We ran DFT-PBEsol on Li5Pd (P-62m) (on the lattice of Mg5Pd) and found that its wavenumber of the lowest-lying optical phonon at the Brillouin zone centre (negative if imaginary) is 75.06 cm⁻¹.

When CuAsS (P-3m1) (-0.8% biaxial strain in the (10-10) plane) is calculated with MACE-MPA-0 (machine-learned potential), the wavenumber of the lowest-lying optical phonon at the Brillouin zone centre (negative if imaginary) is 46.85 cm⁻¹.

When MoSTe (P-6m2) is calculated with DFT (LDA), the wavenumber of the lowest-lying optical phonon at the Brillouin zone centre (negative if imaginary) is 32.50 cm⁻¹.

We ran PET-OMat-S (machine-learned potential) on CaC2N2Se2 (C2/c) (+3.6% uniaxial strain along [010], other dimensions held) and found that its wavenumber of the lowest-lying optical phonon at the Brillouin zone centre (negative if imaginary) is 34.88 cm⁻¹.

When ordered In0.25Al0.75P0.75Sb0.25 (R3m) is calculated with PET-OMAD-S (machine-learned potential), the wavenumber of the lowest-lying optical phonon at the Brillouin zone centre (negative if imaginary) is 43.86 cm⁻¹.

We ran DFT-r2SCAN on BeZnCd4Se6 (Cm) and found that its wavenumber of the lowest-lying optical phonon at the Brillouin zone centre (negative if imaginary) is 41.13 cm⁻¹, its mean electronic dielectric constant ε_∞ is 6.279 and its directionally averaged long-wavelength refractive index is 2.506.

We ran vdW-DF2 on hafnium molybdate (P-3m1) (-3.6% biaxial strain in the (0001) plane, other dimensions held) and found that its wavenumber of the lowest-lying optical phonon at the Brillouin zone centre (negative if imaginary) is -64.18 cm⁻¹.

When Ba2SeH2 (I4/mmm) is calculated with DFT-PBEsol, the wavenumber of the lowest-lying optical phonon at the Brillouin zone centre (negative if imaginary) is 73.04 cm⁻¹, the mean electronic dielectric constant ε_∞ is 5.452, the directionally averaged long-wavelength refractive index is 2.335 and the optical anisotropy Δn (n_e − n_o) is 0.001.

We ran DFT-PBEsol on Mo2RhCo (Pmmm) (+2.4% uniaxial strain along [001]) and found that its wavenumber of the lowest-lying optical phonon at the Brillouin zone centre (negative if imaginary) is 133.5 cm⁻¹.

When Ti2TaW3 (Cmmm) is calculated with DFT-r2SCAN, the wavenumber of the lowest-lying optical phonon at the Brillouin zone centre (negative if imaginary) is 84.84 cm⁻¹.

We ran DFT-r2SCAN on Au5Pd (R32) and found that its wavenumber of the lowest-lying optical phonon at the Brillouin zone centre (negative if imaginary) is 39.50 cm⁻¹.

We ran DFT-r2SCAN on MgZnSSe (P-4m2) (+1% biaxial strain in the (001) plane) and found that its wavenumber of the lowest-lying optical phonon at the Brillouin zone centre (negative if imaginary) is 58.66 cm⁻¹, its mean electronic dielectric constant ε_∞ is 4.892, its directionally averaged long-wavelength refractive index is 2.212 and its optical anisotropy Δn (n_e − n_o) is -0.043.

When ordered Mg0.5Zn0.5O (Pmc2_1) is calculated with DFT-r2SCAN, the wavenumber of the lowest-lying optical phonon at the Brillouin zone centre (negative if imaginary) is 99.43 cm⁻¹, the direction-averaged lattice contribution to the thermal conductivity at 300 K is 33.09 W m⁻¹ K⁻¹ and the average lattice thermal conductivity of the isotopically pure crystal at 300 K is 35.51 W m⁻¹ K⁻¹.

We ran DFT-PBEsol on KAgF6 (R-3m) (at 6 GPa) and found that its wavenumber of the lowest-lying optical phonon at the Brillouin zone centre (negative if imaginary) is -81.51 cm⁻¹.

When OsAu5 (Cmmm) is calculated with MACE-MPA-0 (machine-learned potential), the wavenumber of the lowest-lying optical phonon at the Brillouin zone centre (negative if imaginary) is 68.19 cm⁻¹.

We ran DFT-PBEsol on SrZn3Al4 (P4/mmm) and found that its wavenumber of the lowest-lying optical phonon at the Brillouin zone centre (negative if imaginary) is 89.85 cm⁻¹, its 300 K lattice-scattering resistivity in the basal plane is 7.424 μΩ cm, its ρ_c (phonon-limited, 300 K) is 24.08 μΩ cm, its λ is 0.284 and its electronic mean free path ℓ at 300 K is 15.96 nm.